Crystal, Space group, Case, Method, Change of the net moment by a vacancy [μB]
Ca2HfTiO6, R3, neutral O vacancy, DFT-r2SCAN, 0.00
LaCuS2, P2_1/c, neutral sulfur vacancy (V_S), DFT-r2SCAN, 0.00
LiSr2BiSe, P4/nmm, neutral selenium vacancy (V_Se), DFT-r2SCAN, 0.00
NaLiSc2Hf4S12, Cm, neutral sulfur vacancy (V_S), DFT-r2SCAN, 0.00
MoSiO2(PO4), P2_1/c, neutral molybdenum vacancy (V_Mo), r2SCAN+U+rVV10, 0.00
Cd6Te5S, Cm, neutral cadmium vacancy (V_Cd), r2SCAN+rVV10, 0.00
SrHfTeO6, P312, neutral O vacancy, DFT-r2SCAN, 0.00
BeTi(AsO4)2, I-4, neutral O vacancy, DFT-HSE06, 0.00
Li3TaTe4, P-43m, neutral tellurium vacancy (V_Te), r2SCAN+rVV10, 0.00
ordered In0.5Ga0.5O, R-3m, neutral oxygen vacancy (V_O), DFT-r2SCAN, 0.00
Ru2Nb3O10, P42/mnm, neutral O vacancy, DFT-r2SCAN, 0.01
ordered Cd0.5Zn0.5Te, P-4m2, neutral zinc vacancy (V_Zn), r2SCAN+rVV10, 0.00
BaCa4Te5, P63/mmc, neutral Te vacancy, r2SCAN+rVV10, 0.00
Ti4AlC3, P63/mmc, neutral Al vacancy, DFT-r2SCAN, 0.00
Na2In2Te3, C2/m, neutral Te vacancy, DFT-r2SCAN, 0.00
Co2SiO4, Fd-3m, neutral O vacancy, r2SCAN+U, 0.00